Calculated properties

## gas-phase reaction SiBr$_{2}$I$_{2}$ + HI → SiBrI$_{3}$ + HBr
CCSD(T)//ωB97X-D3(BJ) results
remark: the same calculation in ωB97M-V missed its lab check on activation energies; its basis overbinds saddles with such heavy atoms, so the barrier is probably too low
activation enthalpy at 298 K (from separated reactants, singlet path): 170.6 kJ/mol

## ligand-exchange pathway from SiF$_{4}$ + SiH(CH$_{3}$)$_{3}$ to SiHF$_{3}$ + SiF(CH$_{3}$)$_{3}$ in the gas phase
CCSD(T)//ωB97X-D3(BJ) results
remark: not checked against measurements
activation enthalpy at 298 K (from separated reactants, singlet path): 158.5 kJ/mol

## gas-phase reaction MoCl5 + SiH3OH → Mo(OSiH3)Cl4 + HCl, second reactant: a molecular model of a lone silanol, in its smallest model; surface modeled: silica
r2SCAN-D4//ωB97X-D3(BJ) results
remark: not checked against measurements
activation enthalpy at 298 K (from separated reactants, doublet path): -3.7 kJ/mol

## the gas-phase ligand exchange TiI4 + GeH4 → TiHI3 + GeH3I
r2SCAN-D4//ωB97X-D3(BJ) results
remark: not checked against measurements
activation enthalpy at 298 K (from separated reactants, singlet path): 126.4 kJ/mol

## abstraction reaction RuH$_{2}$(PF$_{3}$)$_{4}$ + H → RuH(PF$_{3}$)$_{4}$ + H$_{2}$ in the gas phase
PW6B95-D3(BJ)//ωB97X-D3(BJ) results
remark: the same calculation in ωB97M-V missed its lab check on activation energies
activation enthalpy at 298 K (from separated reactants, doublet path): -2.5 kJ/mol

## gas-phase silylation Co(tmeda)Cl2 + SiHCl3 → Co(SiCl3)(tmeda)Cl + HCl, tmeda: tetramethylethylenediamine
ωB97M-V//ωB97X-D3(BJ) results
remark: not checked against measurements
activation enthalpy at 298 K (from separated reactants, quartet path): 151.7 kJ/mol

## gas-phase reaction of CpNi(allyl) with SiCl$_{4}$ to give CpNiCl and SiCl$_{3}$CH$_{2}$CHCH$_{2}$
PW6B95-D3(BJ)//ωB97X-D3(BJ) results
remark: not checked against measurements; part of the path wasn't followed, so the barrier may be higher
activation enthalpy at 298 K (from separated reactants, singlet path): 114.6 kJ/mol

## vapor-phase conversion of SnCl$_{4}$ and SiCl$_{3}$ into SnCl$_{3}$ and SiCl$_{4}$ by an abstraction mechanism
r2SCAN-D4//ωB97X-D3(BJ) results
remark: the same calculation in ωB97M-V missed its lab check on activation energies
activation enthalpy at 298 K (from separated reactants, doublet path): -10.0 kJ/mol